Calculated properties

Task: estimate the optB88-vdW//rev-vdW-DF2 result for the reaction Ir(acac)(CO)* → Ir(acac)* + CO* on Ir(111) (acac: acetylacetonate) (remark: the same calculation in rev-vdW-DF2 missed its lab check).
Answer: barrier height from the adsorbed reactant to the transition state 0.34 eV

Task: estimate the optB88-vdW//rev-vdW-DF2 result for loss of one H from AlH3(N(CH3)3)* to form AlH2(N(CH3)3)* and H* on molybdenum (110) (remark: the same calculation in rev-vdW-DF2 missed its lab check; it probably has a faster way to split).
Answer: barrier height from the adsorbed reactant to the transition state 0.10 eV and saddle-point energy with respect to the gaseous reactant -3.33 eV

Task: estimate the optB88-vdW//rev-vdW-DF2 result for the reaction CH3N(CH)CH2CN(CH2)CH3* → CH3N(CH)CH2CN(CH)CH3* + H* on Co(0001) (remark: the same calculation in rev-vdW-DF2 missed its lab check; the program warned about an electronic state).
Answer: barrier height from the adsorbed reactant to the transition state 0.41 eV

Q: What does RPBE//rev-vdW-DF2 give for the reaction chd* → cyclo[CH2CHCHCHCHCH]* + H* on Si-terminated tetragonal MoSi2(112) (chd: 1,3-cyclohexadiene)?
A: The barrier height from the adsorbed reactant to the transition state is 1.35 eV and the saddle-point energy with respect to the gaseous reactant is 0.49 eV.

Task: estimate the rev-vdW-DF2 result for the reaction NH2NH* → NH2* + NH* on N-terminated ε-TaN(10-11) (remark: this method missed its lab check).
Answer: barrier height from the adsorbed reactant to the transition state 0.32 eV

Task: estimate the optB88-vdW//rev-vdW-DF2 result for the reaction Rh(cod)(Cp)* → Rh(Cp)* + cod* on Rh(111) precovered with 5.1 O per nm² (1.57 nm² cell, cod: 1,5-cyclooctadiene) (remark: the same calculation in rev-vdW-DF2 missed its lab check on clean surfaces' barriers; DFT didn't follow the whole path).
Answer: barrier height from the adsorbed reactant to the transition state 1.42 eV

Task: estimate the RPBE//rev-vdW-DF2 result for C6* (chain) → 2 CCC* on Ru(10-15) (chain-C6: a chain of bare carbon atoms).
Answer: barrier height from the adsorbed reactant to the transition state 1.02 eV

Task: estimate the optB88-vdW//rev-vdW-DF2 result for the surface reaction cyclo[CH2CH2CH2CH2CH](ads) → cyclo[CH2CH2CH2CHCH](ads) + H(ads) on RhAl(110) with mixed Al/Rh termination (remark: the same calculation in rev-vdW-DF2 missed its lab check).
Answer: barrier height from the adsorbed reactant to the transition state 0.46 eV